Crystal; Case; Theory; Length of the bond between Au and the ring N of the ligand [Å]
[Au(CH2N5)2]- (solvent: water); "linear, singlet, ligand bound by 2 ring N; ligand, in any protonation state: 5-aminotetrazolate"; B3LYP-D4/C-PCM with no outer waters; 2.023